Calculated properties

Calculations on a neutral Vac_O center in trigonal AcCoOsO6 (space group #149) (27-atom supercell) with GGA-PBEsol yield a density of states within about 0.4 eV of the Fermi level of 0.555 states/eV per atom, a spin polarisation near the Fermi level of 17.78 %, a net spin moment of the cell of 3.783 μB and a largest spin moment on one atom of 0.939 μB.
Calculations on the (001) face of monoclinic Pb2PdCl6 (space group #14) (16.1-Å-thick slab) with HISS+SOC yield an ionization energy of 7.7 eV.
With r2SCAN-L, we obtain for InAl3Ga2Se5S (space group Cm) a hole mass (harmonic mean over directions) of 0.446 m_e.
With vdW-DF, we obtain for the (110) face of tetragonal Fe5Co3PdNi (space group #99) (7.6-Å-thick slab) a work function of 4.5 eV.